Q: What does r²SCAN give for a neutral Sc vacancy defect (Vac_{Sc}) (site 2 of 3) in MgSc₇ (P6̄m2, No. 187) (supercell of 24 atoms)?
A: The average displacement of first-nearest-neighbor atoms away from the defect site is 0.014 Å and the max. displacement of host atoms is 0.103 Å.

Q: What does PBEsol give for the MoRu(112̄0) surface (P6̄m2, No. 187) (5.5 Å thin film)?
A: The mean nearest-neighbor separation is 2.567 Å, the film thickness measured between the outermost atomic centers is 3.771 Å and the separation of the closest pair of atoms is 2.558 Å.